DFT results

Q: What does r²SCAN+rVV10 give for the band of the O-H stretch of weakly hydrogen-bonded OH bonded to Si (the higher in wavenumber of 2 such; 2 modes per cell) at the reacting site before the step O-H* + SiH2I2 → O-SiH2I* + HI on SiO2(101) (α-cristobalite, 4.9 single silanols/nm²) (A_cell = 1.6 nm²) (remark: such values missed their lab check in r2SCAN+rVV10; rough for a hydrogen-bonded group)?
A: The anharmonic wavenumber (Morse estimate) is 3582 cm-1.